First-principles data

Q: What does DD-PBE0 give for NaCuSe (space group Cmcm) (at 6 GPa)?
A: The calculated minimum direct band gap is 2.971 eV.

Q: What does DD-r²SCANH give for tetragonal LaTi₂TaO₈ (space group I-4m2, #119)?
A: The calculated minimum direct band gap is 4.861 eV.